Relaxed structures from a DFT study of these cases:
- an N dangling bond (backed by two Si) with S in place of the N near the interface of Si3N4 on the polar faces of GaN
- an N dangling bond (backed by two Si) near the interface of Si3N4 on the polar faces of GaN

They can include metastable forms and reference structures, such as a clean host or a free molecule. Learned potentials proposed many of the starting structures, and made any amorphous part.

A periodic cell (Ga75H20N145SSi50, charge +2, net moment 2 μB), relaxed in HSE06:
291
Lattice="11.4786 0 0 -0.4415 11.4701 0 -0.2932 -0.2245 23.9293" pbc="T T T"
H 7.238 10.309 0.017
N 10.158 1.242 0.44
N 0.02 6.646 0.549
N 9.188 4.412 0.685
N 1.686 0.445 0.846
N 6.991 1.973 0.807
N 3.836 2.726 0.846
N 0.756 3.577 0.843
N 6.141 4.991 0.777
N 2.167 8.869 0.826
N 10.535 9.646 0.785
N 4.304 11.089 0.781
N 8.297 7.364 0.926
N 5.262 8.088 0.887
N 3.043 5.785 1.047
N 7.414 10.412 1.004
Ga 8.736 2.502 1.257
Ga 9.226 10.98 1.317
Ga 0.39 1.674 1.363
Ga 5.698 3.173 1.422
Ga 10.939 4.88 1.43
Ga 4.849 6.29 1.444
Ga 1.696 7.107 1.409
Ga 10.114 7.861 1.36
Ga 0.83 10.201 1.391
Ga 6.532 0.279 1.455
Ga 3.375 0.894 1.457
Ga 2.543 3.986 1.511
Ga 7.866 5.569 1.471
Ga 3.916 9.35 1.499
Ga 7.005 8.632 1.562
N 0.354 1.743 3.334
N 8.795 2.506 3.268
N 10.964 4.833 3.343
N 10.104 7.846 3.314
N 9.217 10.937 3.294
N 6.53 0.195 3.401
N 3.472 0.949 3.403
N 5.65 3.261 3.373
N 2.566 4.008 3.417
N 7.871 5.551 3.384
N 4.798 6.311 3.377
N 1.693 7.082 3.352
N 3.905 9.361 3.411
N 0.813 10.12 3.358
N 6.996 8.61 3.461
Ga 1.679 0.45 3.992
Ga 10.087 1.234 3.994
Ga 7.013 1.992 3.965
Ga 3.907 2.724 4.043
Ga 0.786 3.505 4.014
Ga 9.205 4.264 3.991
Ga 6.105 5.021 4.03
Ga 3.018 5.804 4.022
Ga -0.068 6.598 4.029
Ga 8.347 7.336 4.026
Ga 2.121 8.872 4.033
Ga 10.527 9.649 3.981
Ga 7.454 10.428 4.011
Ga 5.227 8.091 4.065
Ga 4.343 11.159 4.061
N 7.003 1.981 5.93
N 9.212 4.269 5.934
N 10.527 9.639 5.933
N 1.685 0.449 5.958
N 10.091 1.217 5.951
N 3.897 2.736 5.981
N 0.808 3.504 5.957
N 6.109 5.028 5.961
N 3.019 5.797 5.958
N -0.066 6.576 5.964
N 8.341 7.337 5.958
N 5.223 8.083 5.989
N 2.127 8.863 5.97
N 7.451 10.405 5.957
N 4.339 11.15 5.998
Ga 6.557 0.2 6.598
Ga 3.443 0.954 6.624
Ga 0.376 1.721 6.624
Ga 8.762 2.484 6.584
Ga 5.671 3.236 6.595
Ga 2.573 4.011 6.613
Ga 10.976 4.781 6.597
Ga 7.882 5.546 6.567
Ga 4.782 6.292 6.614
Ga 1.707 7.077 6.607
Ga 10.1 7.872 6.604
Ga 7.002 8.616 6.578
Ga 3.893 9.361 6.615
Ga 0.805 10.143 6.621
Ga 9.214 10.904 6.606
N 8.759 2.485 8.531
N 5.663 3.226 8.544
N 10.991 4.777 8.543
N 7.876 5.552 8.5
N 1.716 7.068 8.543
N 10.107 7.888 8.548
N 6.993 8.609 8.517
N 3.892 9.339 8.55
N 6.546 0.179 8.557
N 3.444 0.951 8.577
N 0.388 1.715 8.592
N 2.576 4.003 8.565
N 4.782 6.273 8.555
N 0.817 10.132 8.588
N 9.216 10.895 8.561
Ga 9.202 4.287 9.122
Ga -0.058 6.586 9.141
Ga 8.332 7.34 9.12
Ga 5.233 8.066 9.143
Ga 10.085 1.213 9.184
Ga 6.994 1.966 9.172
Ga 3.895 2.732 9.214
Ga 0.829 3.5 9.24
Ga 6.127 5.005 9.157
Ga 3.011 5.78 9.212
Ga 2.133 8.841 9.216
Ga 7.446 10.379 9.173
Ga 4.317 11.124 9.169
Ga 1.702 0.427 9.276
Ga 10.544 9.663 9.275
N 9.197 4.323 11.044
N 8.342 7.357 11.035
N 10.063 1.226 11.122
N 6.996 1.946 11.138
N 6.14 4.967 11.111
N -0.063 6.615 11.06
N 5.244 8.019 11.081
N 7.438 10.366 11.138
N 4.28 11.067 11.108
N 3.897 2.731 11.178
N 0.828 3.512 11.239
N 3.004 5.768 11.168
N 2.147 8.802 11.171
N 1.712 0.406 11.259
N 10.553 9.718 11.304
Ga 10.954 4.849 11.646
Ga 6.492 0.133 11.669
Ga 8.776 2.547 11.679
Ga 5.673 3.197 11.744
Ga 7.874 5.604 11.709
Ga 4.798 6.226 11.711
Ga 10.087 7.877 11.727
Ga 6.998 8.566 11.698
Ga 3.929 9.255 11.738
Ga 3.487 0.93 11.849
Ga 0.347 1.694 11.838
Ga 1.668 7.027 11.814
Ga 9.133 10.98 11.842
Ga 2.603 4.013 11.919
Ga 0.924 10.075 11.976
H 3.715 1.084 13.445
H 0.19 1.544 13.385
N 6.173 0.002 13.504
N 8.939 2.935 13.533
N 10.778 5.177 13.583
N 8.07 5.75 13.629
N 4.996 6.06 13.621
N 9.99 7.793 13.628
N 6.974 8.253 13.592
N 1.402 7.062 13.747
N 4.051 8.639 13.738
N 9.058 -0.027 13.906
N 5.599 3.104 13.883
N 2.972 4.171 13.853
N 1.55 9.745 13.923
H -0.036 4.515 13.998
H 6.568 3.385 14.08
Si 9.141 4.55 14.075
Si 8.394 7.389 14.143
H 4.251 9.571 14.126
Si 5.489 7.579 14.193
Si -0.231 6.807 14.261
Si 4.575 4.604 14.375
Si 5.73 1.33 14.521
H 0.435 2.681 14.456
Si 2.378 8.287 14.469
H 9.359 10.953 14.458
Si 7.005 11.136 14.59
Si 8.873 1.689 14.678
N 0.532 3.403 15.174
Si 0.843 10.513 15.197
N 7.312 1.338 15.282
Si 2.121 3.947 15.31
N 1.526 0.732 15.372
N 10.638 10.632 15.634
N 9.185 4.308 15.746
N 4.733 0.48 15.781
N 10.115 1.832 15.882
N 5.686 7.628 15.906
N 8.458 7.825 15.853
N 6.604 10.153 15.908
Si 3.094 1.068 15.967
N 3.236 2.726 15.979
N -0.4 6.769 16.014
N 4.682 4.753 16.108
Si -0.099 0.783 16.231
Si 10.592 3.458 16.188
N 2.805 8.018 16.168
H 9.008 5.1 16.347
N 1.946 5.264 16.434
Si 7.035 8.564 16.432
N 1.223 9.949 16.827
Si 9.792 7.564 16.893
Si 4.374 7.943 16.894
Si 5.303 10.869 16.883
H 6.409 2.051 17.07
Si 4.507 3.302 17.055
Si 3.453 5.409 17.212
Si 0.473 5.758 17.169
Si -0.41 10.181 17.26
N 4.224 9.614 17.468
N 11.062 4.216 17.626
Si 2.487 9.171 17.563
N 5.676 2.318 17.732
N -0.2 0.296 17.944
H 6.808 6.045 17.852
N 10.267 8.906 17.925
S 2.609 0.984 18.036
N 9.399 6.426 18.1
N 4.083 6.706 18.102
N 7.07 8.764 18.147
N 6.855 0.112 18.158
N 3.497 4.03 18.243
H 8.787 2.153 18.605
N 0.596 6.759 18.595
Si 7.928 5.994 18.805
Si 7.376 10.352 18.868
N 9.661 2.216 19.119
Si 2.669 2.833 19.064
Si 10.067 3.901 19.07
Si 5.943 1.26 19.163
N 2.117 8.866 19.309
Si 10.368 0.686 19.397
N 8.36 4.43 19.35
Si 10.559 6.531 19.384
N 8.979 10.676 19.497
Si 10.107 9.305 19.624
Si 6.502 8.131 19.719
Si 4.282 6.297 19.833
Si 1.602 7.291 19.929
N 5.004 -0.03 19.98
N 1.264 3.078 20.008
N 10.923 5.003 20.101
N 3.772 2.35 20.236
N 5.429 4.919 20.199
N 2.563 5.887 20.281
N 7.498 6.868 20.254
N 9.896 7.792 20.326
N 4.894 7.941 20.271
N 6.641 9.764 20.311
N 6.39 2.493 20.365
Si 7.119 4.053 20.444
N 2.153 0.35 20.533
N -0.014 9.912 20.548
Si 1.11 4.709 20.646
Si 1.726 10.081 20.551
Si 3.793 0.752 20.838
Si 4.912 3.388 20.801
Si 4.792 9.755 20.804
N 10.991 0.945 21.132
Si 1.121 1.622 21.077
H -0.379 10.71 21.081
Si 8.689 7.389 21.472
H 0.146 8.242 21.497
N 0.697 7.387 21.556
N 3.146 9.915 21.653
Si 7.268 10.105 21.911
N 8.369 0.293 22.149
N 7.375 4.305 22.182
N 8.198 8.754 22.327
N 0.793 4.866 22.365
N 9.544 6.043 22.372
N 5.536 10.15 22.403
H 7.57 0.829 22.503
N 4.09 0.948 22.507
Si 9.809 1.264 22.5
N 10.137 3.048 22.525
N 4.53 3.66 22.458
N 1.678 2.324 22.554
H 5.514 6.133 22.588
Si -0.179 6.264 22.651
Si 8.98 4.408 22.842
Si 5.815 4.733 22.955
Si 4.062 10.83 22.964
Si 3.433 2.415 23.052
Si 0.376 3.368 23.051
H 1.919 8.645 23.735
H 10.166 9.403 23.696
H 7.956 7.294 23.846
H 5.022 7.924 23.799
